r²SCAN predicts that Cr at the Σ5 (310)[001] symmetric tilt grain boundary in fcc Cu (substituting on the most open Cu site, one solute atom per 0.81 nm²) (remark: this method missed its lab check) has a segregation energy from a substitutional site in bulk Cu (negative if bound) of -0.65 eV.